At the r²SCAN+D3(BJ) level, WSeTe (P1) (remark: doubtful: two programs disagree under rev-vdW-DF2) shows an E − E(C2/m ordering) of 46.08 meV/atom.
According to HISS, Fe7Ni2 (P-31m) has a magnetization M of 2.6 μB/atom.